First-principles data

Formula; Case; Functional; Remark; Result
otherwise H-covered Ge(110); band of the bend of GeH bonded to three Ge (2 modes per cell) beside the reacting site before the step SiH4(g) → SiH3* + H* (at two bonded surface atoms (bare Ge and bare Ge)), 1.4 nm² cell; rev-vdW-DF2; not checked against measurements; integrated IR absorption intensity per cell, polarised along the surface normal 1.6 km/mol
detachment of CH3NC(CH3)NCH2 from the Cu adatom of Cu(CH3NC(CH3)NCH2)* on Cu(111), with CH3NC(CH3)NCH2 remaining on the surface; -; rev-vdW-DF2; this method puts whole depositions too far uphill; ΔEr (each adsorbed species calculated separately) 0.10 eV
aqueous Si(OH)3-OSi(OSiH3)3 + HF + H3O⁺ reaction (Si–O cleavage, SiO2 cluster model); 3 additional explicit water molecules, 1 M preassociated etchant, alternative associative pathway, not the lowest path found; r²SCAN-D4/SMD//B3LYP-D4; this method missed its lab check; effective activation Gibbs energy at 25 °C (maximum rise above the lowest preceding minimum, reactants included) 56.8 kJ mol⁻¹
unsupported (110) thin film of fluorite-structured CeO2 (Fm-3m) with 8 cation layers; NH3 uptake: 2 per 42 Å² per face; one-shot HSE06 on r²SCAN+rVV10 orbitals and geometries; "not checked against measurements; sensitive to the arrangement of H; one-shot gaps come out too wide in this compound; the k-mesh can miss a band edge"; electron affinity E_vac − EC (bulk EC, avg. of both faces) 0.55 eV
amorphous In-Zn mixed oxide with a molar In-to-Zn ratio of 5:1; "O atom (bonded to 3 In and 1 Zn; 3.11 Å from the defect) at an O vacancy holding one H (charge +1; as H on metal; the missing O was bonded to 3 In; nearest metals In at 2.0 Å, In at 2.3 Å, In at 2.3 Å, Zn at 3.0 Å and In at 3.4 Å)"; LAK on r²SCAN geometries; "such values missed their lab check; a learned potential made the glass; the sign means little, as η is near 1"; nuclear quadrupole coupling constant C_Q of ¹⁷O -2.46 MHz
surface decomposition of AlH2Cl* to AlHCl* + H* on the Al termination of NiAl(100); -; optB88-vdW//rev-vdW-DF2; the same calculation in rev-vdW-DF2 missed its lab check; "activation energy from the adsorbed reactant 0.40 eV; transition-state energy referenced to the vapor-phase reactant -2.24 eV"
amorphous Ga-Zn mixed oxide with a molar Ga-to-Zn ratio of 5:1; "O atom (bonded to 3 Ga; 3.09 Å from the defect) at an O vacancy (charge 0; the missing O was bonded to 3 Ga; nearest metals Ga at 1.5 Å, Ga at 1.7 Å, Ga at 2.9 Å, Ga at 3.0 Å and Zn at 3.5 Å)"; r²SCAN; "not checked against measurements; a learned potential made the glass; with the core hole its sign may differ"; "O 1s binding energy shift in the initial-state approximation, relative to the O mean in the pristine film 0.05 eV; O 1s binding energy shift in the initial-state approximation, relative to the same atom without the defect -0.06 eV"
amorphous SiOCN with 11 at.% H (Si40O40N18C10H14 model); reaction Si-N + H2S → Si-SH + H-N of one molecule with one Si-N bond, for a single 1.72 Å bond selected for its low transition-state energy, attacked Si coordinated by 1 O and 3 N, leaving N by 1 H and 2 Si at 116° and 116° to that bond; r²SCAN+rVV10; the glass is a bond-switching model; "calculated supercell bandgap at the Γ point prior to insertion of the molecule 4.34 eV; calculated Γ-point band gap of the supercell in the pre-reaction complex 4.35 eV"